compound & symmetry & method & volume [Å³/atom] \\
\hline
WSSe & R3m & PET-OMat-S+D3(BJ) (machine-learned potential) & 18.7 \\